Computed values

With PBE+D3, we obtain for Zn$_\text{Ag}$ in chalcopyrite silver gallium telluride (1 in 8) a substitutional energy of 0.14 eV.
With GGA-PBEsol, we obtain for Cu substituting for Ag in rock-salt AgCl (space group Fm-3m) (1 in 16) (remark: doubtful: it includes the strain energy of another functional's geometry) a substitutional energy of 0.31 eV.
With GGA-PBEsol, we obtain for Pd substituting for Ag in Ta6AuAg (space group Pm-3) (1 in 4) a substitutional energy of -1.56 eV.
With GGA-PBEsol, we obtain for Ba$_\text{Sr}$ in Sr$_2$TiTaO$_6$ (space group P4/mmm) (1 in 8) a substitutional energy of 0.19 eV.
Calculations on Ca substituting for Na in nitratine (NaNO3) (space group R-3c) (1 in 8) with PET-OMat-S (machine-learned potential) yield a substitutional energy of -1.95 eV.
Calculations on Ni replacing Co in IrCoCu2Al4 (space group Cmm2, No. 35) (site fraction 1/4) with GGA-PBE yield a substitutional energy of 0.24 eV.
With MACE-MPA-0 (machine-learned potential), we obtain for Cl substituting for Te in Mg2STe (space group Cm) (under +2.4% of biaxial strain in the (11-20) plane (on the ordered crystal's own axes), 1 in 8) a substitutional energy of -1.07 eV.
With GGA-PBE, we obtain for Sn$_\text{Ga}$ in InGaSc$_2$N$_4$ (space group P3m1) (1 in 4) (remark: doubtful: it includes the strain energy of another functional's geometry) a substitutional energy of 1.61 eV.
Calculations on Bi substituting for Ge in Mg2SnGeO6 (space group R3) (1 in 4) with GGA-PBE (remark: doubtful: it includes the strain energy of another functional's geometry) yield a substitutional energy of 3.15 eV.
With r²SCAN, we obtain for Si substituting for Ga (site 2 of 2) in In2Ga2As3Sb (space group R3m) (1 in 8) (remark: doubtful: it includes the strain energy of another functional's geometry) a substitutional energy of 1.46 eV.
Calculations on Sb$_\text{Ge}$ (site 5 of 6) in SiGe (space group P3m1) (1 in 18) with GGA-PBEsol yield a substitutional energy of 0.93 eV.
With MACE-MPA-0+D3(BJ) (machine-learned potential), we obtain for O substituting for N in Ge3N4 (space group I-43d) (1 in 16) a substitutional energy of -1.83 eV.